Computed values

ωB97M-V//ωB97X-D3(BJ) predicts that the reaction MoCl(CO)(g) → MoCl(g) + CO(g) (remark: not checked against measurements) has a bond dissociation energy at 0 K of 1.33 eV.